| crystal | symmetry | system | theory | average C–N bond length over 3 bonds to the defect C [Å] |
|---|---|---|---|---|
| β-Si3N4 | P63/m | C on Si's site next to a vacancy of N, charge 0, Cs symmetry | RPBE at r²SCAN's lattice | 1.460 |